Within DFT-PBEsol, the band of the torsion of OH bonded to Si (one mode per cell) at the reacting site before the step O-HfCl3* + H2Se → O-HfCl2(SeH)* + HCl (earlier: HfCl4 binds at O-H and loses Cl as HCl) on (101) surface of α-cristobalite SiO2 with 4.9 Q³ silanols/nm² (simulation cell of 1.6 nm²) (remark: such values missed their lab check in r2SCAN+rVV10) is found to have a vibrational frequency in the harmonic approximation of 529 cm^-1.